Calculated properties

[r2SCAN+rVV10] (100) surface of HfF₄, ligand transfer F* + HCOOH → HCOO* + HF, which hands HCOO to a top Hf atom (originally bonded to 6 F), 1.52 nm² cell (remark: the product has a lower form): ZPE correction to the reaction energy (separated reactants → separated products) = -0.04 eV
[r2SCAN+rVV10] ZnSnO₃ with an amorphous structure, reaction Sn-O + H2 → Sn-H + H-O of one molecule with one Sn-O bond, at one 2.11 Å bond picked for a low transition state, with the attacked Sn bonded to 6 O, and the leaving O to 1 Zn and 2 Sn at angles of 116° and 133° to the bond (remark: a learned potential made the glass; other bonds change too; reducing the cations instead may be far more favourable; the molecule falls apart with no barrier; includes a lasting rearrangement of the glass): ZPE correction to ΔE_rxn (relative to the separated gas molecule and glass) = 0.25 eV
[r2SCAN+rVV10] OH-terminated anatase TiO₂(001) with 4.7 terminal OH groups per nm², reaction O-Ti(NMe2)3* + OH → O-Ti(NMe2)2(OH)* + NMe2 (ligand's substitution by a radical; following O-H* + Ti(NMe2)4 → O-Ti(NMe2)3* + HNMe2; the grafted Ti is bonded to one O of the surface), 1.28 nm² cell (remark: the starting surface has a lower form): ZPE correction to the reaction energy, separated reactants → separated products = 0.01 eV
[r2SCAN+rVV10] sixfold-coordinated site on ScF₃(100), ligand transfer F* + SiCl2(CH3)2 → Cl* + SiFCl(CH3)2, which hands Cl to a top Sc atom (originally bonded to 6 F), 1.62 nm² cell (remark: other bonds change too): ZPE correction to the reaction energy (separated reactants → separated products) = 0.02 eV
[r2SCAN+rVV10] Si0.5Ge0.5(100)-(2×1), with one H on each dimer atom, etch step F2(g) → F (on a further Si) + F (on the site's own Si), with the surface's Ge-Si (the named bond) parted, and Ge-H formed (the first reaction of F2 near the Si-Ge back bond of (*Ge)2(*GeH)SiH), near the site: one Ge that starts bonded to Si at 2.39, Si at 2.40, Si at 2.44 and Ge at 2.45 Å, 1.22 nm² cell (remark: one random arrangement of the alloy): ZPE(product) − ZPE(separated reactants) = 0.04 eV
[r2SCAN+rVV10] fluorinated cubic bixbyite In₂O₃(111) with F density 10.1 nm⁻², etch step *InF3 + *O + HF(g) + HF(g) → *InF3-F + *O-H + HF(g) (HF splitting its H-F bond over InF3 and O, with a second HF as the proton's relay), at a site with one In that starts bonded to O at 2.09, O at 2.17, O at 2.29, F at 2.11, F at 2.16 and F at 2.24 Å, 1.78 nm² cell (remark: a surface atom is also pulled from its site; the surface has many forms, and lower ones may exist): ZPE correction to the reaction energy (separated reactants → separated products) = 0.11 eV
[r2SCAN+rVV10] monoclinic HfO₂(1̄11) ALD starting surface with 2.3 terminal hydroxyls and 2.3 bridging hydroxyls (OH) per nm², reaction O-Hf(NMe2)3* + OH → O-Hf(NMe2)2(OH)* + NMe2 (ligand's substitution by a radical; following O-H* + Hf(NMe2)4 → O-Hf(NMe2)3* + HNMe2; the grafted Hf is bonded to two O of the surface), 1.31 nm² cell: ZPE correction to the reaction energy, separated reactants → separated products = 0.12 eV
[r2SCAN+rVV10] amorphous Y2Si2O7, reaction Si-O + HF → Si-F + H-O of one molecule with one Si-O bond, at one 1.57 Å bond picked for a low transition state, with the attacked Si bonded to 4 O, and the leaving O to 1 Si and 2 Y at angles of 125° and 140° to the bond (remark: a learned potential made the glass; other bonds change too; the attacked bond doesn't fully break): ZPE correction to ΔE_rxn (relative to the separated gas molecule and glass) = 0.11 eV